Simulation summary

We ran RPBE//r2SCAN+rVV10 on the etch step SF4(g) → F (on 1 Si) + SF3 (on 1 C) (SF4 breaking its S-F bond) on uncovered 4H-SiC(11-20) (1.07 nm² supercell) (remark: not checked against measurements) and found that its reaction energy with the separated reactants as the zero of energy is -1.82 eV.
We ran r2SCAN meta-GGA on N_O point defect close to the interface of amorphous SiO2 on amorphous InGaZnO4 (0.3 Å into the amorphous SiO2 from interface 1, at a site bonded to 1 In + 1 Si + 1 Zn, Fermi level at the VBM of amorphous InGaZnO4, against N2 molecules and O2 molecules) (remark: one site in one model; includes a wider rearrangement of the stack; not checked against measurements) and found that its formation energy for a defect charge of +1 is 3.73 eV.
We ran PBEsol on HSE06 geometries on Mn substituting for Ti (Mn_Ti) in anatase TiO2 (charge 0, spin 3/2, about D2d symmetry, nucleus: Mn with 6 O at 1.89 to 1.90 Å, part of the defect and with the most spin) (remark: transition-metal guests' couplings missed their lab check; the orbital term is left out, and may be large) and found that its isotropic ⁵⁵Mn HFC a_iso is -119 MHz and its ⁵⁵Mn dipolar HFC constant (A∥ − A_iso)/2 is 0.90 MHz.
We ran LDA on r2SCAN+rVV10 geometries on a freestanding HfO2 membrane with (100) faces and 6 cation layers, derived from the polar oIII polymorph (Pca2_1) (1×2 surface supercell, polar axis c, bare, 1 Si on the Hf sublattice per 51 Å² cell, dopants in the middle layers) (remark: not checked against measurements; includes the doped film's leaving its phase) and found that its Si solution energy E_sol (α-cristobalite as source, monoclinic HfO2 as by-product) is 0.039 eV per Si.